First-principles data

r²SCAN on HSE06 geometries gives a phosphorus–carbon defect pair (P_Si–C_i) in 4H-carborundum (P63mc) (4H polytype, charge +1, spin 1, on the hexagonal site of Si, about Cs symmetry, nucleus: Si with 4 C at 1.82 to 1.90 Å, 2.56 Å from the atom with the most spin) a spin density integrated over the atom's Voronoi cell of 0.031 electrons.
r²SCAN on HSE06 geometries gives Mg on Si's site next to a vacancy of N in β-Si3N4 (P63/m) (charge 0, spin 1/2, on the N site with 3 Si at a mean 1.73 Å, about Cs symmetry, nucleus: Si with 3 N at 1.69 Å, 3.42 Å from the atom with the most spin) (remark: this charge is never the stable one) a spin density integrated over the atom's Voronoi cell of 0.245 electrons.
PBEsol on HSE06 geometries gives C on O's site next to Si on Hf's site in monoclinic HfO2 (P21/c) (charge +1, spin 1/2, on the O site with 4 Hf at a mean 2.20 Å, about C1 symmetry, nucleus: Hf with 7 O at 2.01 to 2.37 Å, 3.37 Å from the atom with the most spin) (remark: this charge is never the stable one) a spin density integrated over the atom's Voronoi cell of 0.008 electrons.
HSE06 hybrid DFT gives a carbon–carbon defect pair (C_Si–C_i) in elemental silicon (Si) (charge -1, spin 1/2, about C2v symmetry, nucleus: Si with 1 C at 1.85 Å and 3 Si at 2.34 to 2.43 Å, 2.77 Å from the atom with the most spin, mean of 2 alike) a spin density integrated over the atom's Voronoi cell of 0.040 electrons, a s-projected spin magnetization within the atom's PAW sphere of 0.014 electrons, an integrated p spin density inside the atomic PAW sphere of 0.016 electrons and a N_d↑ − N_d↓ in the atom's PAW sphere of 0.002 electrons.
PBEsol on HSE06 geometries gives a boron–nitrogen defect pair (B_Si–N_O) in alpha-quartz silicon(IV) oxide (P3221) (charge -1, spin 1/2, about C1 symmetry, nucleus: Si with 3 O at 1.63 Å and 1 N at 1.69 Å, 1.69 Å from the atom with the most spin) a spin density integrated over the atom's Voronoi cell of 0.025 electrons.